Computed values

Formula	System	Theory	Result
B-for-Al substitution at the (21-30) 180° domain wall of wurtzite-structure AlN	an IDB* with a kink every 2½ cells, whose step moves those kinks, at +4% biaxial strain across the polar axis, charge 0, one defect per 83 Å² of wall	r2SCAN+rVV10	shortest B bond length at the most stable site at the domain wall 1.52 Å; Bader partial charge of the boron atom at its most favorable site at the domain wall 2.24 e; shortest boron bond in the energetically preferred domain 1.60 Å; QTAIM (Bader) net charge of B in its favored domain 2.13 e
co-substituted B/Sc pair on two Al sites at the 180° ferroelectric domain wall parallel to (21-30) in wurtzite AlN	an IDB* with a kink every 2½ cells, whose step moves those kinks, charge 0, defect at (0.333, 0.667, 0) and (-0.333, 0.333, -0.5) of the non-polar parent's cell, one defect per 82 Å² of wall	r2SCAN+rVV10	shortest B bond length at the most stable site at the domain wall 1.57 Å; Bader partial charge of the boron atom at its most favorable site at the domain wall 2.20 e; shortest Sc bond length at the most stable site at the domain wall 2.03 Å; Bader partial charge of the scandium atom at its most favorable site at the domain wall 1.89 e; shortest boron bond in the energetically preferred domain 1.59 Å; QTAIM (Bader) net charge of B in its favored domain 2.18 e